Computed values

According to HSE06, Sr2CaMgO4 (space group I-4m2) (remark: doubtful: it includes the strain energy of another functional's geometry) has an energy of mixing from SrCaO2 and SrMgO2 in the I41/amd structure of 26.20 meV/atom.